| formula | symmetry | case | method | remark | result |
|---|---|---|---|---|---|
| Cu4HF3 | Pm-3m | - | DFT (r2SCAN) | - | electron band mass 0.53 m_e |
| tantalum monophosphide | I4_1md | +3% biaxial strain in the (100) plane, other dimensions held | DFT (PBEsol) | doubtful: two programs disagree under PBEsol | extinction coefficient at 589 nm 2.539 |
| Hf2MoPb | P4/mmm | - | revTPSS | - | mean atomic volume 20.0 A^3/atom |
| LaZn2GeC | Cmcm | - | DFT (PBEsol) | - | electronic density of states near the Fermi level (within about 0.2 eV) 0.410 states/eV per atom |